When Al<sub>5</sub>N<sub>2</sub>P<sub>2</sub>As in R3m is calculated with r2SCAN, the unit-cell parameter a is 3.586 Å, the cell length c is 44.64 Å, the calculated density is 3.004 g/cm^3 and the mean nearest-neighbour (NN) spacing is 2.115 Å.
When LaGaSe<sub>2</sub> in P2<sub>1</sub> is calculated with HSE06, the calculated E<sub>g</sub>^dir is 1.257 eV, the reciprocal of the direction-averaged inverse hole effective mass is 0.545 m₀, the shear modulus (VRH average) is 35.41 GPa, the E<sub>Hill</sub> is 87.04 GPa, the Hill-averaged Poisson ratio is 0.229 and the aggregate compressional wave velocity V<sub>P</sub> is 4.072 km/s.
When YCrF<sub>6</sub> in R-3 is calculated with WC, the max. atomic spin moment m<sub>s</sub> is 2.688 μ_B.
We ran PET-MAD-S 1.6 (machine-learned potential) on Cd<sub>2</sub>GeSe<sub>4</sub> in I-42m and found that its average volume per atom is 28.7 Å³ per atom.